formula  symmetry  functional  result  experimental value
defect chalcopyrite zinc indium telluride  -  HSE06  mean atomic volume 34.4 Å³ per atom  -
K$_2$PtBr$_4$ (potassium tetrabromoplatinate)  #123  r2SCAN+rVV10  formation energy from the elements -1.27 eV atom⁻¹  formation enthalpy = -915 kJ/mol (298 K)
MoBe$_2$ZnN$_4$  #121  r2SCANh  calculated band gap E$_g$ 3.15 eV  -
Ni$_4$CuO$_5$  #5  r²SCAN  mean atomic volume 9.2 Å³ per atom  -
AlPt$_4$Si  #129  phonons alone in r2SCAN, at 300 K  electron MFP at 300 K from r²SCAN 64.7 nm  -
TlI  F-43m  r2SCAN+rVV10  formation energy from the elements -0.49 eV atom⁻¹  TlI (Cmcm): formation enthalpy = -123.8 kJ/mol (298 K)
VMgO$_2$  #166  PBE  mean atomic volume 10.1 Å³ per atom  -
Tl2YAgTe3  P21/m  r2SCAN+rVV10  net magnetic moment μ 0.00 μB per atom  -
InSc$_2$Cl$_5$F$_2$  #10  r2SCAN+rVV10  shear modulus G 9 GPa; E-modulus 25 GPa  -
CuCsF$_3$  #140  r²SCAN  density ρ 5.17 g/cm3; cohesive energy E$_c$ 3.78 eV atom⁻¹  -
MnNaSi$_2$O$_6$  #15  r²SCAN  current spin polarization along the optimal direction 0.0 %; largest altermagnetic band splitting 0.00 eV; average altermagnetic (AM) splitting of opposite-spin bands 0.000 eV  -
Al$_2$HgO$_4$  #58  DD-r2SCANH with spin-orbit coupling  calculated band gap E$_g$ 5.18 eV  -
Mo$_2$KBr$_7$  #63  r2SCAN+rVV10  mean atomic volume 29.8 Å³ per atom  -
Fe2UO6  P-31m  r²SCAN  density ρ 7.19 g/cm3; E$_{compound}$ − E$_{competing}$ phases 42 meV atom⁻¹; cohesive energy E$_c$ 5.87 eV atom⁻¹  -
TiAg$_3$CsO$_4$  #215  r2SCAN+rVV10  density ρ 5.19 g/cm3; E$_{compound}$ − E$_{competing}$ phases 227 meV atom⁻¹; cohesive energy E$_c$ 4.29 eV atom⁻¹  -
RaBiCuS3  Cmcm  r²SCAN  density ρ 6.59 g/cm3; cohesive energy E$_c$ 3.80 eV atom⁻¹  -